{"formula": "rhombohedral Hg3Cu6As4S12", "sg": "R3, #146", "case": "self-localized hole", "xc": "r²SCAN", "remark": "no self-trapped carrier was found", "self-trapping energy EST [eV]": 0.00}
{"formula": "4H-SiC", "case": "Zn hopping between interstitial positions, +2 charge state", "xc": "RPA+ on HSE06's orbitals", "remark": "this method missed its lab check", "migration barrier in the (0 0 1) plane [eV]": 1.48}
{"formula": "Ba2Cr3As2O2", "sg": "I4/mmm", "case": "neutral Cr vacancy, site 2a at 0 0 0, Cr-rich", "xc": "r²SCAN", "formation energy [eV]": 1.74}
{"formula": "rhombohedral BiI3", "sg": "R-3", "case": "interstitial Li, in equilibrium with the phases into which the crystal would decompose", "xc": "r²SCAN+rVV10 with HSE06 band edges", "remark": "further charges may be stable", "E_form (EF at midgap) [eV]": -0.07}